First-principles data

Within r2SCAN+rVV10, the potassium ruthenium phosphide KRuP in P4/nmm is found to have a formation energy per atom of -0.64 eV per atom.
HfV14W in Cmmm was studied in r²SCAN, where its formation energy per atom equals 0.04 eV per atom.
Rb$_2$Sb$_2$Te$_3$S in P1 was studied in r2SCAN+rVV10, where its formation energy per atom equals -0.64 eV per atom.
Within r2SCAN+rVV10, the Ba-Au compound Ba$_2$Au in P$\bar{3}$m1 is found to have a formation energy per atom of -0.51 eV per atom.
the cesium neptunium selenide Cs$_2$Np$_2$Se$_5$ in Cmce was studied in r2SCAN+rVV10, where its formation energy per atom equals -1.59 eV per atom.
the barium magnesium phosphide Ba$_3$Mg$_2$P$_4$ in C2/m was studied in r2SCAN+rVV10, where its formation energy per atom equals -1.18 eV per atom.
Within r2SCAN+rVV10, Rb2YAcSe4 in P2/m is found to have a formation energy per atom of -2.04 eV per atom.
Within r²SCAN, the Mg-Co-Ni compound Mg$_{14}$CoNi in Amm2 is found to have a formation energy per atom of 0.07 eV per atom.